First-principles data

Task: estimate the r²SCAN on r²SCAN+rVV10 geometries result for the reaction In-O + H2O → In-OH + H-O of one molecule with one In-O bond in glassy In2O3 (one bond selected for low ETS, r = 2.02 Å, CN(attacked In) = 6 O, CN(leaving O) = 3 In, θ(In–O–In) = 98° and 138° relative to the bond) (remark: the same calculation in r2SCAN+rVV10 missed its lab check on reaction energies; a learned potential made the glass; other bonds change too; the search is unsure in glasses with a metal; the attacked bond doesn't fully break).
Answer: energy change on reaction, starting from the free gas and the gas-free glass (negative when favoured) -0.41 eV

Q: What does r²SCAN+rVV10 give for the reaction O-H* + O-Hf(MeCp)2(OMe)* → (O)2Hf(MeCp)2* + MeOH (later ligand exchange; following O-H* + Hf(MeCp)2Me(OMe) → O-Hf(MeCp)2(OMe)* + CH4; the grafted Hf is bonded to one O of the surface) on hydroxylated monoclinic HfO2(-111), with 2.3 terminal OH and 2.3 bridging OH per nm² (1.31 nm² cell) (remark: not checked against measurements)?
A: The energy change of reaction to the separated products at the most favorable site identified is 1.69 eV.

Task: estimate the r²SCAN+rVV10//rev-vdW-DF2 result for cyclo[C(CC)CHCH(O)CHCH](ads) → CHCHCH(O)CHCCC(ads) on Ru(10-11) (remark: not checked against measurements).
Answer: reaction energy relative to isolated adsorbed species, without coadsorbate interactions 0.35 eV

Task: estimate the HSE06-D3(BJ)//r²SCAN+rVV10 with a CCSD(T) cluster correction result for the etch step (*Si)SiF3 + F(g) → *Si• + SiF4(g) (F• breaking the last Si-Si back bond; once the site has reacted with 2 F2) on (2×1)-reconstructed Si(100) carrying one F on every dimer atom (surface unit cell of 1.18 nm²) (remark: not checked against measurements).
Answer: net reaction energy including product desorption, relative to the separated reactants -4.48 eV

Q: What does r²SCAN+rVV10//rev-vdW-DF2 give for the reaction Mo(cyclo[CCHCHCHCHCH])* → Mo* + cyclo[CCHCHCHCHCH]* on Mo(110) (remark: this method puts whole depositions too far uphill)?
A: The reaction energy relative to isolated adsorbed species, without coadsorbate interactions is 0.54 eV.

Task: estimate the RPBE//rev-vdW-DF2 result for the reaction Ir(C2H4)(acac)* → Ir(acac)* + C2H4* on Ir(111) (acac: acetylacetonate) (remark: this method puts whole depositions too far uphill).
Answer: reaction energy relative to isolated adsorbed species, without coadsorbate interactions 0.10 eV

Q: What does ωB97M-V//r²SCAN+rVV10 with a CCSD(T) cluster correction give for the reaction O-SiH(NMe2)2* + H2O → O-SiH(NMe2)(OH)* + HNMe2 (co-reactant's ligand exchange; following O-H* + SiH(NMe2)3 → O-SiH(NMe2)2* + HNMe2; the grafted Si is bonded to one O of the surface) on a-SiO2 surface, OH coverage 4.1 nm⁻² (surface cell area 1.45 nm²) (remark: not checked against measurements; one patch of a glass that a learned potential made; the by-product is still bonded)?
A: The reaction energy ΔE, separated reactants → adsorbed products (before desorption) is -0.43 eV and the ΔE_des of the gaseous product is 0.18 eV.

Task: estimate the r²SCAN+rVV10//rev-vdW-DF2 result for the reaction NiCp2* + H* → Ni(Cp)* + CpH* on Si-terminated NiSi2(111) (remark: this method puts whole depositions too far uphill).
Answer: reaction energy relative to isolated adsorbed species, without coadsorbate interactions -2.25 eV